Relaxed structures from a DFT study of B on Ga's site at the As core of the 90° Shockley partial in GaAs (F-43m)

They can include metastable forms and reference structures, such as a clean host or a free molecule. Learned potentials proposed many of the starting structures, and made any amorphous part.

The defect in the dipole's cell (As288BGa287), relaxed in r2SCAN:
576
Lattice="19.6274 -19.6999 0.0151 21.968 19.6999 -0.0305 0 0 16.0337" pbc="T T T"
As 20.419 -16.825 0.012
Ga 22.715 -15.999 0.01
As 15.678 -13.532 0.01
As 22.62 -13.541 0.007
Ga 18.001 -12.711 0.012
As 10.996 -10.311 0.045
As 17.967 -10.253 0.008
Ga 13.312 -9.433 0.005
Ga 20.289 -9.435 0.007
As 20.326 -6.976 0.006
As 27.2 -6.992 -0.002
Ga 22.644 -6.151 0.003
Ga 29.502 -6.203 0.017
Ga 8.599 -6.125 0.019
Ga 15.703 -6.147 0.002
As 8.504 -3.667 0.018
As 22.772 -3.69 0.001
As 29.558 -3.745 0.009
Ga 3.805 -2.866 0.015
Ga 18.194 -2.871 0.001
Ga 25.093 -2.858 -0.006
As 18.541 -0.425 0.001
Ga 1.095 0.416 0.024
As 21.151 2.872 -0.004
Ga 16.643 3.748 -0.001
Ga 23.484 3.709 -0.006
Ga 37.686 3.715 0.037
As 30.608 6.1 0.035
As 16.711 6.184 0.004
As 23.586 6.164 -0.003
Ga 32.963 6.876 0.034
Ga 19.004 6.991 -0.003
Ga 25.915 6.978 0.004
As 12.131 9.407 -0.015
As 19.021 9.439 0.001
As 25.947 9.438 -0.001
Ga 14.427 10.202 0.023
Ga 21.317 10.268 -0.006
Ga 28.273 10.26 0.013
As 21.275 12.725 -0.009
As 28.246 12.724 -0.005
Ga 16.684 13.461 -0.012
Ga 23.579 13.546 -0.012
As 23.466 16.002 -0.021
Ga 18.833 16.821 -0.014
As 3.438 -0.416 0.079
Ga 7.905 0.393 0.058
Ga 30.673 3.623 0.125
As 14.4 12.643 0.065
Ga 31.863 -3.019 0.21
As 35.3 2.925 0.232
Ga 13.891 0.614 0.269
As 32.415 -0.629 0.715
Ga 11.645 0.603 1.302
As 34.692 -0.647 1.742
Ga 12.18 -6.057 1.944
As 12.243 -3.574 1.852
As 28.856 -0.442 1.95
Ga 24.34 0.429 1.93
As 10.969 2.926 1.894
Ga 8.701 7.005 1.944
As 16.976 -16.81 2.015
Ga 19.282 -15.98 2.017
As 19.169 -13.53 2.013
As 26.042 -13.511 1.988
Ga 14.447 -12.811 2.018
Ga 21.477 -12.714 2.01
As 14.447 -10.311 2.011
As 21.441 -10.258 2.007
As 28.303 -10.263 1.988
Ga 16.786 -9.459 2.015
Ga 30.612 -9.514 2
Ga 9.826 -9.407 2.03
Ga 23.744 -9.431 2.006
As 30.601 -7.086 2.006
As 16.834 -6.984 2.019
As 23.776 -6.977 2.005
As 9.833 -6.912 2.017
Ga 19.173 -6.162 2.012
Ga 26.081 -6.166 2
As 5.021 -3.67 2.027
As 19.308 -3.698 2.016
As 26.185 -3.705 1.997
Ga 35.097 -3.058 2.006
Ga 21.647 -2.859 2.001
Ga 28.491 -2.906 2.012
Ga 14.687 -2.813 1.978
As 21.983 -0.41 1.983
Ga 17.505 0.409 2.03
Ga 39.262 0.436 1.977
As 4.229 2.869 2
As 17.721 2.868 2.003
As 24.656 2.876 1.985
B 34.223 3.616 2.026
Ga 6.487 3.748 1.96
Ga 20.025 3.698 2.002
Ga 27.034 3.67 1.994
Ga 13.212 3.815 1.968
As 34.12 5.806 2.002
As 27.094 6.14 2
As 13.269 6.235 2
As 20.129 6.155 2.002
Ga 29.441 6.945 2.041
Ga 15.573 6.982 2.009
Ga 22.437 6.989 2.002
As 15.579 9.419 2.024
As 22.47 9.448 2
As 29.465 9.43 2.015
Ga 17.868 10.241 2.007
Ga 24.785 10.274 2.001
As 17.827 12.69 2.006
As 24.758 12.734 1.996
Ga 20.109 13.533 1.996
Ga 27.077 13.569 2.002
As 19.994 15.99 1.984
Ga 22.278 16.82 1.982
As 21.946 19.276 1.988
Ga 32.885 -6.309 2.112
Ga 7.345 -2.797 2.064
As 15.214 -0.402 2.059
Ga 4.641 0.42 2.066
As 31.991 2.865 2.133
As 32.844 -3.879 2.234
As 7.026 -0.343 2.203
Ga 31.12 0.479 2.465
As 11.756 -0.365 3.633
Ga 35.624 0.476 3.817
As 35.274 2.948 3.776
Ga 11.193 -2.755 3.912
As 38.029 -0.403 3.904
Ga 27.671 0.417 3.887
Ga 37.687 3.702 3.938
Ga 9.855 3.795 3.923
As 9.844 6.228 3.941
As 20.429 -16.823 4.019
Ga 22.724 -15.996 4.023
As 15.674 -13.544 4.019
As 22.616 -13.546 4.015
Ga 17.999 -12.72 4.016
Ga 24.908 -12.724 4.007
As 10.995 -10.317 4.006
As 17.969 -10.263 4.014
As 24.865 -10.277 4.007
Ga 27.161 -9.479 3.997
Ga 13.302 -9.404 4
Ga 20.29 -9.442 4.011
As 20.33 -6.985 4.01
As 27.161 -7.043 4.004
As 13.324 -6.912 3.981
Ga 29.469 -6.331 4.009
Ga 22.644 -6.153 4.006
Ga 15.68 -6.117 4.019
Ga 8.677 -6.01 4.026
As 29.465 -3.913 3.998
As 36.23 -3.768 4.031
As 22.769 -3.696 4.001
As 15.781 -3.649 4.029
As 8.701 -3.501 4.03
Ga 3.78 -2.878 4.019
Ga 18.164 -2.851 4.016
Ga 25.084 -2.87 3.995
As 3.436 -0.423 4.019
As 25.37 -0.416 3.967
Ga 1.118 0.422 3.996
Ga 14.056 0.392 4.046
Ga 20.881 0.421 4.02
As 28.211 2.833 4
As 14.286 2.867 3.956
As 21.165 2.873 4.001
As 7.569 2.993 3.99
Ga 16.582 3.681 4.001
Ga 23.499 3.704 3.992
As 16.681 6.137 4.011
As 23.6 6.166 3.999
Ga 32.962 6.868 3.98
Ga 12.135 7.012 4.002
Ga 18.98 6.961 4.005
Ga 25.93 6.99 3.999
As 12.127 9.441 4.008
As 19.009 9.415 4.007
As 25.97 9.459 4
Ga 14.436 10.192 4.037
Ga 21.305 10.254 4.004
Ga 28.302 10.301 4.009
As 21.266 12.711 3.999
As 28.306 12.784 3.999
Ga 16.684 13.48 4.02
Ga 23.568 13.535 3.997
As 23.449 15.989 3.988
Ga 18.834 16.841 3.975
As 18.531 -0.407 4.073
Ga 30.663 3.614 4.09
As 30.602 6.094 4.07
As 14.418 12.623 4.077
Ga 31.671 -3.033 4.237
Ga 8.067 0.603 4.289
As 31.169 -0.623 4.769
Ga 10.307 0.593 5.327
As 28.864 -0.613 5.755
As 34.786 -0.434 5.906
Ga 39.223 0.425 5.917
As 10.938 2.918 5.906
As 16.903 -16.822 5.99
Ga 19.234 -16 6.007
As 19.153 -13.543 6.023
As 26.042 -13.507 6.025
Ga 14.509 -12.698 6.021
Ga 21.465 -12.727 6.02
As 21.429 -10.27 6.018
As 28.309 -10.261 6.001
As 14.486 -10.234 6.006
Ga 30.61 -9.482 6.028
Ga 9.829 -9.423 6.014
Ga 16.818 -9.423 6.016
Ga 23.732 -9.446 6.009
As 16.857 -6.964 6.009
As 23.757 -6.994 6.012
As 30.606 -7.049 6.037
As 9.834 -6.923 6.021
Ga 19.191 -6.151 6.012
Ga 26.062 -6.201 6.009
Ga 12.177 -6.06 6.004
As 26.134 -3.753 6.009
As 4.996 -3.7 6.015
As 19.323 -3.696 6.007
As 12.23 -3.571 6.004
Ga 28.432 -3.018 5.982
Ga 21.66 -2.862 6.007
Ga 35.077 -2.912 6.005
Ga 7.305 -2.817 6.013
As 22.001 -0.414 6.014
Ga 24.322 0.442 5.991
As 4.226 2.874 6.015
As 17.701 2.864 6.01
As 24.649 2.886 5.998
Ga 13.231 3.708 5.97
Ga 20.019 3.687 6.002
Ga 27.016 3.699 5.981
Ga 34.218 3.702 5.967
Ga 6.493 3.751 6.02
As 20.125 6.148 6.008
As 13.256 6.159 5.99
As 27.085 6.16 6.009
As 34.156 6.156 6.016
Ga 8.707 6.998 5.963
Ga 15.553 6.956 6.017
Ga 22.436 6.978 6.002
Ga 29.427 6.972 6.047
As 15.572 9.399 6.038
As 22.468 9.437 6.006
As 29.46 9.446 6.019
Ga 17.866 10.221 6.012
Ga 24.783 10.259 6.004
As 17.835 12.669 6.011
As 24.748 12.717 5.999
Ga 20.11 13.537 5.999
Ga 27.065 13.546 5.997
As 19.993 15.998 5.983
Ga 22.277 16.831 5.988
As 21.954 19.29 5.96
Ga 32.9 -6.28 6.089
Ga 14.643 -2.784 6.055
As 6.746 -0.406 6.095
Ga 4.465 0.411 6.056
Ga 17.331 0.418 6.07
As 32.87 -3.841 6.168
As 14.936 -0.334 6.196
As 31.908 2.827 6.153
Ga 32.557 0.45 6.466
As 10.196 -0.392 7.638
Ga 10.815 -2.78 7.912
As 25.516 -0.419 7.936
Ga 27.908 0.42 7.893
Ga 35.93 0.408 7.881
Ga 9.868 3.765 7.926
As 20.402 -16.825 8.019
Ga 22.702 -16.001 8.023
As 15.677 -13.527 8.029
As 22.617 -13.543 8.024
Ga 17.999 -12.707 8.03
Ga 24.901 -12.684 8.016
As 10.985 -10.254 8.039
As 17.97 -10.248 8.026
As 24.877 -10.239 8.016
Ga 13.317 -9.414 8.015
Ga 20.291 -9.433 8.023
Ga 27.181 -9.44 8.004
As 20.327 -6.975 8.022
As 27.202 -6.991 8.015
As 13.358 -6.943 7.99
Ga 22.645 -6.152 8.018
Ga 29.505 -6.2 8.033
Ga 8.6 -6.127 8.028
Ga 15.707 -6.139 8.017
As 36.219 -3.778 7.997
As 8.505 -3.668 8.031
As 15.836 -3.683 8.011
As 22.769 -3.691 8.016
As 29.564 -3.741 8.026
Ga 3.804 -2.866 8.031
Ga 18.196 -2.867 8.016
Ga 25.089 -2.861 8.007
As 18.543 -0.423 8.015
As 38.22 -0.429 7.966
Ga 1.089 0.417 8.035
Ga 20.865 0.423 7.997
As 35.433 2.84 7.983
As 7.623 2.874 8.001
As 21.156 2.872 8.008
As 28.195 2.859 7.981
As 14.362 2.997 8.007
Ga 16.645 3.749 8.016
Ga 23.49 3.709 8.002
Ga 37.743 3.716 8
As 30.603 6.109 8.049
As 9.838 6.2 7.961
As 16.712 6.185 8.022
As 23.587 6.164 8.012
Ga 12.136 6.976 7.991
Ga 19.005 6.992 8.015
Ga 25.917 6.976 8.015
Ga 32.939 6.961 8.021
As 12.132 9.409 8.002
As 19.022 9.44 8.02
As 25.949 9.437 8.013
Ga 14.427 10.206 8.04
Ga 21.318 10.268 8.01
Ga 28.276 10.261 8.026
As 21.275 12.725 8.006
As 28.247 12.724 8.01
Ga 16.681 13.476 8.004
Ga 23.579 13.546 8.004
As 23.465 16.002 7.994
Ga 18.843 16.806 7.996
As 3.434 -0.416 8.093
Ga 7.904 0.392 8.076
Ga 30.59 3.626 8.103
As 14.401 12.648 8.082
Ga 31.873 -3.009 8.23
Ga 13.891 0.614 8.285
As 32.432 -0.62 8.741
Ga 11.645 0.603 9.319
As 34.723 -0.601 9.761
As 12.244 -3.569 9.868
Ga 24.336 0.428 9.947
As 10.97 2.926 9.911
As 16.963 -16.811 10.031
Ga 19.271 -15.985 10.034
As 19.165 -13.532 10.03
As 26.04 -13.511 10.005
Ga 14.472 -12.738 10.034
Ga 21.472 -12.716 10.027
As 14.469 -10.258 10.027
As 21.439 -10.261 10.024
As 28.304 -10.262 10.004
Ga 30.613 -9.511 10.016
Ga 9.819 -9.388 10.048
Ga 16.804 -9.43 10.032
Ga 23.741 -9.435 10.023
As 30.605 -7.081 10.023
As 16.844 -6.963 10.036
As 23.771 -6.982 10.021
As 9.832 -6.899 10.034
Ga 19.181 -6.151 10.028
Ga 26.075 -6.175 10.016
Ga 12.182 -6.051 9.96
As 5.02 -3.671 10.044
As 19.311 -3.69 10.033
As 26.169 -3.717 10.013
Ga 35.105 -3.022 10.024
Ga 21.648 -2.856 10.017
Ga 28.472 -2.931 10.027
Ga 14.689 -2.809 9.995
As 28.794 -0.473 9.963
As 21.981 -0.408 10
Ga 17.508 0.411 10.047
Ga 39.265 0.438 9.989
As 4.217 2.868 10.017
As 17.726 2.869 10.02
As 24.646 2.875 10.002
Ga 34.154 3.579 10.029
Ga 6.478 3.747 9.977
Ga 20.032 3.698 10.019
Ga 27.015 3.673 10.013
Ga 13.213 3.816 9.985
As 27.091 6.142 10.017
As 34.103 6.077 10.014
As 13.27 6.236 10.017
As 20.132 6.154 10.018
Ga 8.7 7.005 9.961
Ga 15.574 6.984 10.025
Ga 22.44 6.988 10.018
As 15.579 9.421 10.04
As 22.472 9.448 10.017
As 29.465 9.434 10.032
Ga 17.866 10.247 10.024
Ga 24.788 10.272 10.018
As 17.824 12.698 10.023
As 24.759 12.733 10.013
Ga 20.111 13.528 10.013
Ga 27.079 13.568 10.018
As 19.997 15.982 10.001
Ga 22.278 16.819 9.998
As 21.948 19.275 10.003
Ga 32.888 -6.299 10.129
Ga 7.345 -2.8 10.081
As 15.217 -0.399 10.076
Ga 4.635 0.419 10.083
Ga 29.437 6.948 10.058
As 7.022 -0.345 10.22
As 31.711 2.776 10.153
As 32.856 -3.867 10.252
Ga 31.035 0.402 10.468
As 11.757 -0.365 11.65
Ga 11.194 -2.755 11.931
As 38.069 -0.422 11.933
Ga 27.653 0.407 11.92
Ga 35.693 0.432 11.905
Ga 9.853 3.795 11.938
As 20.41 -16.823 12.046
Ga 22.711 -15.999 12.043
As 15.673 -13.539 12.033
As 22.612 -13.548 12.032
Ga 17.996 -12.716 12.032
Ga 24.905 -12.727 12.024
As 10.985 -10.264 12.045
As 17.972 -10.258 12.03
As 24.863 -10.279 12.025
Ga 27.159 -9.481 12.014
Ga 13.308 -9.386 12.024
Ga 20.292 -9.441 12.028
As 20.33 -6.983 12.027
As 27.158 -7.047 12.021
As 13.327 -6.899 12.001
Ga 29.467 -6.335 12.027
Ga 22.643 -6.154 12.023
Ga 15.684 -6.109 12.038
As 29.462 -3.918 12.015
As 22.764 -3.697 12.019
As 15.783 -3.642 12.047
Ga 3.778 -2.878 12.037
Ga 25.078 -2.874 12.014
Ga 18.167 -2.848 12.034
As 3.43 -0.422 12.038
As 25.354 -0.42 11.99
Ga 1.11 0.423 12.018
Ga 20.883 0.422 12.04
As 28.156 2.83 12.041
As 14.288 2.867 11.972
As 21.168 2.873 12.022
As 7.567 2.992 12.004
Ga 16.584 3.681 12.017
Ga 23.502 3.704 12.017
Ga 37.738 3.704 12.004
As 16.682 6.138 12.027
As 9.844 6.228 11.957
As 23.601 6.166 12.018
Ga 32.94 6.946 12.025
Ga 12.134 7.013 12.018
Ga 18.981 6.962 12.021
Ga 25.931 6.988 12.021
As 12.127 9.442 12.025
As 19.009 9.416 12.021
As 25.972 9.458 12.019
Ga 21.306 10.254 12.022
Ga 28.304 10.301 12.03
As 21.266 12.712 12.018
As 28.307 12.784 12.018
Ga 16.682 13.494 12.037
Ga 23.569 13.535 12.014
As 23.447 15.989 12.006
Ga 18.845 16.826 11.998
Ga 8.678 -6.013 12.051
As 36.228 -3.751 12.055
As 8.701 -3.502 12.051
As 18.533 -0.405 12.092
Ga 14.057 0.393 12.063
As 35.402 2.87 12.053
Ga 30.571 3.616 12.146
As 30.598 6.1 12.09
Ga 14.436 10.195 12.053
As 14.42 12.626 12.093
Ga 31.67 -3.041 12.255
Ga 8.065 0.602 12.305
As 31.158 -0.637 12.782
Ga 10.306 0.594 13.342
As 28.86 -0.619 13.779
As 10.938 2.918 13.92
As 19.152 -13.544 14.04
As 26.042 -13.507 14.042
Ga 14.509 -12.7 14.037
Ga 21.464 -12.728 14.038
As 21.428 -10.271 14.036
As 28.308 -10.262 14.018
As 14.485 -10.234 14.025
Ga 30.61 -9.483 14.045
Ga 16.817 -9.424 14.032
Ga 23.731 -9.447 14.027
As 16.857 -6.965 14.027
As 23.755 -6.996 14.029
Ga 19.191 -6.152 14.03
Ga 26.06 -6.204 14.026
Ga 12.177 -6.061 14.029
As 26.13 -3.756 14.026
As 4.996 -3.7 14.033
As 19.323 -3.696 14.026
As 12.231 -3.572 14.024
Ga 28.427 -3.023 13.998
Ga 21.659 -2.862 14.027
Ga 35.081 -2.91 14.048
Ga 7.305 -2.816 14.032
As 22.001 -0.415 14.036
As 34.796 -0.432 13.976
Ga 24.321 0.442 14.019
Ga 39.224 0.429 13.956
As 4.226 2.874 14.03
As 17.701 2.864 14.028
As 24.645 2.886 14.032
Ga 13.23 3.708 13.985
Ga 20.019 3.687 14.021
Ga 27.011 3.699 14.035
Ga 6.493 3.751 14.034
As 20.125 6.148 14.025
As 13.256 6.159 14.006
As 27.085 6.16 14.034
As 34.156 6.154 14.027
Ga 8.707 6.998 13.979
Ga 15.553 6.956 14.032
Ga 22.436 6.978 14.021
As 22.467 9.437 14.023
As 29.46 9.446 14.044
Ga 17.866 10.221 14.026
Ga 24.783 10.259 14.022
As 17.835 12.669 14.024
As 24.748 12.717 14.016
Ga 20.11 13.538 14.021
Ga 27.065 13.546 14.015
As 19.993 15.999 14.013
Ga 22.278 16.831 14.009
As 21.954 19.291 13.989
As 16.901 -16.82 14.065
Ga 19.233 -16 14.054
Ga 9.83 -9.424 14.066
As 30.605 -7.05 14.054
As 9.834 -6.924 14.054
Ga 32.901 -6.282 14.106
Ga 14.643 -2.785 14.074
As 6.745 -0.406 14.112
Ga 4.464 0.41 14.073
Ga 17.331 0.418 14.088
Ga 34.214 3.701 14.132
Ga 29.427 6.972 14.069
As 15.572 9.399 14.053
As 32.873 -3.843 14.186
As 14.936 -0.334 14.214
As 31.902 2.823 14.164
Ga 32.551 0.445 14.47
As 10.197 -0.392 15.654
Ga 10.815 -2.78 15.93
Ga 27.925 0.427 15.925
Ga 9.87 3.765 15.941
Ga 24.904 -12.683 16.033
As 24.877 -10.239 16.033
Ga 27.181 -9.441 16.021
As 13.355 -6.957 16.011
As 36.223 -3.796 16.02
As 15.834 -3.69 16.03
As 25.529 -0.417 15.958
As 38.187 -0.406 15.996
Ga 20.862 0.422 16.018
Ga 35.887 0.469 15.973
As 7.625 2.874 16.015
As 28.245 2.861 16.018
As 14.36 2.997 16.023
As 9.839 6.2 15.978
Ga 12.137 6.975 16.008
